DFT results

Task: estimate the r²SCAN result for the (001) surface of Ca6Mg5Al (Immm) (8.2 Å film).
Answer: E_surf 0.66 J/m^2

Task: estimate the HSE06 result for a chromium substitutional (site 1 of 2) in germanium-III (sublattice concentration 1/48).
Answer: theoretical widest band gap in the vicinity of the Fermi level 0.225 eV, theoretical occupied-unoccupied gap 0.225 eV, total spin magnetic moment of the cell 2 μB and largest local spin magnetic moment μ_spin 3.488 μB